| Compound | Symmetry | System | Theory | Remark | Formation enthalpy [eV] |
|---|---|---|---|---|---|
| monoclinic InAl3N4 | Cm | neutral H in an interstitial position, vs. pure elements, 32 atoms/cell | PET-OMat-S+D3(BJ) (machine-learned potential) | - | 1.15 |
| tetragonal MnFeNi | I4mm | neutral missing Mn atom, vs. pure elements, 54 atoms/cell | DFT-PBE | - | 1.41 |
| tetragonal silicon disulfide | - | neutral missing Si atom, in the silicon-rich limit, using a cell of 24 atoms | DFT-PBEsol | - | 4.55 |
| trigonal InGaSb2 | P3m1 | neutral Ga self-interstitial, vs. pure elements, 36 atoms/cell | SevenNet-0+D3(BJ) (machine-learned potential) | - | 1.01 |
| tetragonal GaAl6BP8 | P-42m | neutral missing P atom (next to 3 Al and 1 Ga), vs. pure elements, 32 atoms/cell | DFT (LDA) | doubtful: it includes the strain energy of another functional's geometry | 3.95 |
| Sc2InN3 | Immm | neutral Sc vacancy, 30-atom cell, from the pure elements | DFT-PBE | - | 8.79 |
| trigonal Ta2CN | P3m1 | neutral missing N atom, vs. pure elements, 36 atoms/cell | DFT-r2SCAN | - | 1.87 |
| rhombohedral WSiC2 | R3m | neutral missing C atom (3-fold site), vs. pure elements, 28 atoms/cell | PET-MAD-S 1.6 (machine-learned potential) | - | 2.00 |
| monoclinic InCu7O4 | C2/m | neutral In-on-Cu antisite defect (site 3 of 4), vs. pure elements, 24 atoms/cell | r2SCAN+SOC | doubtful: it includes the strain energy of another functional's geometry | -0.14 |
| monoclinic InGaAl2O6 | Cm | neutral In-on-Al antisite defect (site 2 of 2), vs. pure elements, 30 atoms/cell | r2SCAN+D4 | doubtful: it includes the strain energy of another functional's geometry | 4.50 |
| tetragonal Ba2AlNbO6 (barium aluminum niobate) | P4/mmm | neutral missing O atom (next to 2 Nb), vs. pure elements, 30 atoms/cell | MACE-MPA-0+D3(BJ) (machine-learned potential) | - | 5.48 |
| YScInN3 | P3m1 | neutral In vacancy, 24-atom cell, from the pure elements | DFT-PBEsol | - | 5.20 |
| orthorhombic In2AlN3 | Imm2 | neutral Al-on-In antisite defect, vs. pure elements, 30 atoms/cell | PET-OMAD-S (machine-learned potential) | - | -2.67 |
| tetragonal CuO (cupric oxide) | P4_2/mmc | neutral missing O atom, in the oxygen-rich limit, using a cell of 32 atoms | DFT-PBE | doubtful: it includes the strain energy of another functional's geometry | 1.80 |
| tetragonal Cu2GaAlSe4 | I-4 | neutral missing Cu atom (site 1 of 2), vs. pure elements, 40 atoms/cell | r2SCAN+D3(BJ)-ATM | doubtful: it includes the strain energy of another functional's geometry | 0.42 |
| YAg4In | F-43m | neutral Ag-on-Y antisite, 24-atom cell, from the pure elements | DFT (LDA) | doubtful | 2.50 |
| trigonal NbWMo2S8 | P3m1 | neutral W-on-Mo antisite defect (site 1 of 2), vs. pure elements, 36 atoms/cell | PBE+D3(BJ) | - | 0.16 |
| Hf3Zr2N5 | C2/m | neutral N vacancy (next to 3 Hf and 3 Zr), 30-atom cell, from the pure elements | DFT-r2SCAN | doubtful | 3.57 |
| monoclinic GaAl2AsSb2 | Cm | neutral missing Sb atom, vs. pure elements, 30 atoms/cell | PET-OMat-S+D3(BJ) (machine-learned potential) | - | 2.96 |
| orthorhombic Ca2AuAs | Immm | neutral Au-on-Ca antisite defect, -3% biaxial strain in the (110) plane of the ordered structure, 32-atom supercell, referenced to the pure elements | MACE-MPA-0 (machine-learned potential) | - | 1.72 |
| α-tungsten trioxide | P4/nmm | neutral missing O atom (next to 2 W), in the oxygen-rich limit, using a cell of 32 atoms | RPBE | doubtful: it includes the strain energy of another functional's geometry | 3.03 |
| trigonal Al3AsSb2 | P3m1 | neutral missing Al atom (site 3 of 6), vs. pure elements, 48 atoms/cell | SevenNet-l3i5 (machine-learned potential) | - | 1.54 |
| tetragonal PdPt5GeSi5 | P4mm | neutral missing Si atom (site 3 of 5), vs. pure elements, 48 atoms/cell | DFT-r2SCAN | - | 0.40 |
| orthorhombic SnGe2SiO8 | Imm2 | neutral missing O atom (site 3 of 4), vs. pure elements, 36 atoms/cell | DFT-r2SCAN | - | 4.43 |